When a surface Hf atom (bonded to 6 O, and to Cl of the adsorbate; 1.1 Å below the adsorbate-free surface's top heavy atom; one of 2 alike) beside intact adsorbed AlCl3 on bare (001) surface of monoclinic HfO₂ (coverage 0.95 per nm²) is calculated with r2SCAN ΔSCF on r2SCAN+rVV10 geometries (remark: its lab check passed, but had no case like this; the surface is metastable, as it has a lower form; at best metastable, as a reacted form is lower; less sure for a transition metal in a compound), the E_B(Hf 4f7/2) − E_B(substrate Hf 4f7/2) is 0.22 eV, the ΔBE_initial(Hf 4f7/2) vs. substrate peak is 0.09 eV and the final-state contribution to the Hf 4f7/2 core-level shift relative to the substrate peak is 0.13 eV. We ran HSE06 ΔSCF on r2SCAN+rVV10 geometries on a Hf atom (bonded to 4 Cl, and to N of the surface) of intact adsorbed HfCl4 on amorphous Si3N4 with 4.3 F and 4.3 NH per nm² (coverage 0.86 per nm²) (remark: not checked against measurements; one small patch, and a learned potential made the glass; the surface is metastable, as it has a lower form; less sure for a transition metal in a compound) and found that its XPS chemical shift of Hf 4f7/2 vs. Hf bonded to 4 Cl in HfCl₄(g) is -1.96 eV. We ran HSE06 ΔSCF on r2SCAN+rVV10 geometries on a Hf atom (in a molecule with no bond to the surface; bonded to 4 O) of intact adsorbed Hf(OMe)4 on α-cristobalite SiO₂(101) surface with 2.4 OSi(CH3)3 and 2.4 OH groups per nm² (coverage 0.61 per nm²) (remark: not checked against measurements; one of several forms of this termination; less sure for a transition metal in a compound) and found that its Hf 4f7/2 core-level shift relative to Hf bonded to 4 O in gas-phase Hf(OMe)4 is -0.36 eV.